Calculations on In at the Sn position (InSn) in Ca$_6$Sn$_2$NS (space group No. 225) (substitution level 1/8) with LDA (remark: doubtful) yield a substitution energy of 1.08 eV. Calculations on Cr at the Al position (CrAl) (next to 8 Al and 4 Ti) in r-TiAl$_2$ (substitution level 1/16) with r2SCAN yield a substitution energy of 1.31 eV. With HSE06, we obtain for Ga$_2$AlB$_2$As$_5$(11$\bar{2}$0) surface (space group No. 160) (3.7-Å-thick slab) an ionization potential of 5.88 eV. Calculations on TiAu$_2$Cu(110) surface (space group No. 123) (8.4-Å-thick slab) with HSE06 yield a density of states within about 0.2 eV of the Fermi level of 0.421 states/eV per atom, a spin polarisation near the Fermi level of 18.92 % and a largest spin moment on one atom of 1.171 μB. With HISS, we obtain for Sr$_5$Ca(010) surface (space group No. 59) (18.7-Å-thick slab) a work function of 2.63 eV. Calculations on Bi substituting for Se (site 2 of 3) in Cd2Zn4S3Se3 (space group Pmm2) (1 in 6) with HSE06 (remark: doubtful: the cell isn't fully relaxed) yield a substitution energy of 3.15 eV. Calculations on Zr$_2$Pd$_2$Au(001) surface (space group No. 63) (4.9-Å-thick slab) with PET-OMat-S (machine-learned potential) yield a surface energy of 1.30 J/m2. Calculations on Pb$_2$HgS$_3$(010) surface (space group No. 12) (14.8-Å-thick slab) with HISS+SOC yield an ionization potential of 5.65 eV.